First-principles data

* Ge4SnC3 (No. 156), +1.5% biaxial strain in the (0001) plane: GGA-PBE volume 16.6 Å^3/atom
* IrNiCu2 (No. 8): GGA-PBEsol calculated band gap 0.00 eV
* ZnGaAlO4 (No. 74), -1.2% biaxial strain in the (001) plane: GGA-PBEsol harmonic average of the effective mass of holes over crystal directions 1.574 m_0, strain energy per atom 2.471 meV atom⁻¹, mean in-plane stress σ∥ (positive = tensile) -3.123 GPa
* MgZnF4 (No. 65), +1.6% uniaxial strain along [010], other dimensions held: DFT-LDA nearest-neighbor distance averaged over all atoms 1.979 Å, shortest Mg nearest-neighbour distance 1.975 Å, longest Mg–neighbour distance in the first coordination sphere 1.984 Å
* HfTiNb2O8 (No. 121): mBJ net magnetic moment μ 0.17 μB per atom
* InGaAl2N4 (No. 156), +2% biaxial strain in the (0001) plane: PET-OMat-S+D3(BJ) (machine-learned potential) strain energy per atom 10.39 meV atom⁻¹, mean in-plane stress σ∥ (positive = tensile) 6.718 GPa
* indium mononitride, +3% biaxial strain in the (0001) plane: GGA-PBE strain energy per atom 19.53 meV atom⁻¹, mean in-plane stress σ∥ (positive = tensile) 6.377 GPa
* Ta3NbC4 (No. 12), -0.8% uniaxial strain along [010]: PET-OMat-S (machine-learned potential) strain energy per atom 0.833 meV atom⁻¹, stress along the uniaxial loading direction (positive for tension) -3.115 GPa
* FeRhGe (P-62m): SevenNet-l3i5 (machine-learned potential) volume 14.5 Å^3/atom
* Pb2ZrSnO6 (No. 25): MACE-MPA-0 (machine-learned potential) lowest zone-center optical phonon frequency (negative if imaginary) -65.30 cm⁻¹
* SnCl4 (P2/c): PBE+D3(BJ) (remark: doubtful) harmonic average of the effective mass of holes over crystal directions 2.016 m_0
* SnGeN2 (No. 187), on the lattice of ZnGeN2: rev-vdW-DF2 (remark: doubtful) average Fermi velocity 4.731 10⁵ m/s
* TaNbP2 (Imm2): SevenNet-0 (machine-learned potential) shear modulus (VRH average) 70.83 GPa, Hill Young's modulus EH 189.3 GPa, νH 0.337, isotropic aggregate VP 5.758 km s⁻¹, transverse elastic wave velocity in the polycrystal 2.858 km s⁻¹, Debye temperature from elastic constants 378.4 K
* HfNb (Pm-3m): PW91 (remark: doubtful: it includes the strain energy of another functional's geometry) energy relative to the CuPt-type phase -91.11 meV atom⁻¹
* Ir2GeSi (No. 11): GGA-PBEsol mean distance d_avg of the 10 nearest atoms from the Ir site 2.679 Å
* Pb2HfTiO6 (Amm2): MACE-MPA-0 (machine-learned potential) (remark: without LO-TO splitting) highest optical phonon frequency at Γ 761 cm⁻¹
* InAlNSb (No. 6), +0.8% biaxial strain in the (001) plane: PBE+D3(BJ) volume 20.0 Å^3/atom
* HfNiGe2Si2 (F222): DFT-LDA volume 14.9 Å^3/atom
* YSc2GaN4 (P4/mmm), +1.5% biaxial strain in the (001) plane: GGA-PBEsol calculated band gap 0.24 eV
* InSbCl3I3 (No. 143): PBE+D3(BJ) lowest zone-center optical phonon frequency (negative if imaginary) 48.61 cm⁻¹, average ε∞ 5.079, long-wavelength refractive index n∞ averaged over polarisation directions 2.254
* ZrGeSi2O8 (P1): HSE06@PBE calculated band gap 6.39 eV
* Mo3ReS8 (No. 25): GFN1-xTB (tight binding) density of states N(E) averaged over approximately EF ± 0.4 eV 0.239 states/eV per atom
* iron monosilicide (No. 194), started as NiAs type: GGA-PBEsol (remark: doubtful) net magnetic moment μ 0.16 μB per atom [observed: FeSi (phase not stated): saturation moment per atom = 0.1 μB (5 K, disordered alloy, per Fe atom, magnetisation measurements)]
* In3AlN4 (R3m), +1.6% biaxial strain in the (0001) plane: HSE03 calculated lowest direct band-gap energy E_dir 0.773 eV
* sodium metagermanate (No. 36), at 10 GPa: DFT-LDA harmonic average of the effective mass of holes over crystal directions 2.649 m_0
* Zn6SeTe5 (No. 156): GGA-PBEsol electron effective mass m* 0.10 m_0
* fcc elemental erbium, +1.6% uniaxial strain along [001], other dimensions held: GGA-PBEsol calculated band gap 0.00 eV [observed: unstrained Er (P63/mmc): band gap = 0 eV (a metal, no gap)]
* ScInAlN3 (No. 156), -0.75% biaxial strain in the (10-10) plane: MACE-MPA-0 (machine-learned potential) strain energy per atom 1.553 meV atom⁻¹, mean in-plane stress σ∥ (positive = tensile) -3.041 GPa
* BaPbTi2O6 (No. 123): GGA-PBEsol volume 12.4 Å^3/atom
* tetragonal trizinc diphosphide, -3% biaxial strain in the (100) plane: PET-OMat-S (machine-learned potential) strain energy per atom 14.09 meV atom⁻¹, mean in-plane stress σ∥ (positive = tensile) -4.043 GPa
* ZnSnO2 (No. 99), at 2 GPa: PBE+D3(BJ) lattice constant a 3.859 Å, unit-cell parameter c 4.186 Å, density 5.757 g cm⁻³, nearest-neighbor distance averaged over all atoms 2.065 Å, mean distance d_avg of the 4 nearest atoms from the Zn site 2.012 Å
* lead zirconate titanate 50/50 (No. 99): GGA-PBE volume 14.2 Å^3/atom